Calculated properties

| Compound | System | Theory | Remark | Quadrupole coupling C_Q of ¹¹⁵In [MHz] |
|---|---|---|---|---|
| low-density amorphous InGaZnO4 (4.75 g/cm³) | In atom (bonded to 5 O at 2.04 to 2.21 Å), sample 1, generated by quenching, no defect introduced | LAK on r2SCAN geometries | such values missed their lab check, which had only other elements; a learned potential made the glass | 272 |